At the r2SCAN level, Pd$_3$SrP in #99 shows an ε$_2$^inter(3 eV) of 9.6 and an ε$_2$^inter(5 eV) of 3.7. At the r2SCAN+U level, MnAgF4 in P21/c shows a hole effective mass at 13° from [101] of 3.3 m₀, a hole effective mass along b of 4.2 m₀ and a hole effective mass at 10° from [10−1] of 7.7 m₀. According to r2SCAN, CeIr2Si2 in I4/mmm has a shear modulus of 116 GPa, a Young's modulus E of 280 GPa, a Poisson ratio of 0.20, a calculated density of 11.3 g/cm3, a modulus of hydrostatic compression of 156 GPa and a universal anisotropy index A^U of 0.22. At the r2SCAN+rVV10 level, GaAgBa$_2$Se$_5$ in #36 shows an effective mass of holes in the a direction of 0.26 m₀, a m*$_h$,∥c of 0.70 m₀ and a hole effective mass along b of 23 m₀. According to r2SCAN, ZnTi$_3$C$_2$ MAX phase has a R at λ = 450 nm of 50 %, a R at λ = 550 nm of 41 %, a R at λ = 633 nm of 38 % and a R at λ = 650 nm of 37 %. According to HSE06, NaNiGaF6 in P42nm has a max abs(m) in Ni atomic spheres of 1.77 μ_B. At the r2SCAN+rVV10 level, HgLiRbBr$_4$ in #11 shows a Rb 4p orbital occupancy per atom of 6.0, a band center ε_4p − E$_{VBM}$ of occupied Rb states of -9.40 eV, a Hg 5d orbital occupancy per atom of 10, a band center ε_5d − E$_{VBM}$ of occupied Hg states of -5.63 eV, a Br 4p orbital occupancy per atom of 5.6 and a band center ε_4p − E$_{VBM}$ of occupied Br states of -1.32 eV. According to r2SCAN, AuFr in #63 has a formation energy per atom of -0.31 eV/atom. According to r2SCAN, Al$_4$IrYSi$_2$ in #123 has a wavelength of the reflectance dip of 420 nm and a reflectance at the dip of 47 %. According to r2SCAN+rVV10, C6H4AgN3O3 in P-1, no. 2 has a ΔE(VB1–VB2) of 0.16 eV. At the r2SCAN+U level, In$_2$MnO$_5$ in #62 shows a separation of the two highest valence bands in the VBM spin channel of 0.00 eV. According to r2SCAN+rVV10, C$_{12}$H$_5$CrF$_{10}$O$_2$P in #2 has an atomic volume of 11.1 Å^3/atom. According to r2SCAN+U shifted to the HSE06 gap, TaZrFeO$_6$ in #102 has a long-wavelength index of refraction of 2.18, an ε$_{inf}$ of 4.76, a RI at 589 nm of 2.25, a static electronic birefringence of 0.110, a Δn(589 nm) of 0.115 and an Abbe number (ν$_d$) of 22. At the r2SCAN level, ordered BeSn$_{0.5}$Ge$_{0.5}$P$_2$ in #82 shows a ratio of bulk to shear moduli (K/G) of 1.37, a speed of sound (longitudinal) of 6.71 km s⁻¹, a transverse speed of sound of 4.08 km s⁻¹, a v$_m$ of 4.51 km s⁻¹, a Debye temperature T$_D$ of 506 K and a glass limit of κ$_{lat}$ of 1.2 W/(m·K). According to r2SCAN+U, PuY$_3$Rb$_3$O$_8$ in #166 has an atomic volume of 18.4 Å^3/atom. According to r2SCAN, Ba6Ca6Mg(CO3)13 in R3 has an electric field gradient V$_{zz}$ at Mg of 0.57 ×10²¹ V/m², a η$_Q$(Mg) of 0.00, a magnitude of e²qQ/h at the Mg site of 2.72 MHz and a highest nuclear quadrupole resonance frequency of magnesium of 0.817 MHz. At the r2SCAN level, La$_4$PN$_2$ in #63 shows a magnetization of 0.029 T and a spin polarization at the Fermi level of -25 %. At the r2SCAN+U level, Co$_2$MgBaF$_8$ in #2 shows a largest local spin moment inside an integration sphere of 2.58 μ_B. According to r2SCAN + SOC, PbRa$_3$S$_4$ in #47 has a valence-band spin splitting Δ$_v$ of 0.00 meV, a linear-in-k valence-band spin-splitting parameter of 0.00 eV Å, a SOC-induced conduction-band spin splitting of 0.00 meV and a SOC-induced spin-splitting parameter α (conduction band) of 0.00 eV Å. At the r2SCAN level, Ga$_3$Ru$_2$NiZr$_3$ in #189 shows a NN Ni–Ga separation of 2.47 Å, a NN Ru–Ga separation of 2.70 Å and a NN Zr–Ru separation of 2.75 Å. According to r2SCAN, Hf5NbRu4 in P4/mmm has a calculated band-gap energy (incl. SOC) of 0.00 eV. According to r2SCAN, InRhCa in #62 has a ρλ figure of merit along the worst transport axis of 17.7 ×10⁻¹⁶ Ω m². According to HSE06, AuYbSb in #186 has a calculated band-gap energy (incl. SOC) of 0.00 eV. At the r2SCAN+rVV10 level, C$_{36}$H$_{26}$Cd$_2$Cl$_4$N$_8$ in #2 shows an average QTAIM charge of Cd of 1.21 e, an average QTAIM charge of C of 0.24 e, an average QTAIM charge of N of -1.32 e, an average QTAIM charge of H of 0.09 e and an average QTAIM charge of Cl of -0.70 e.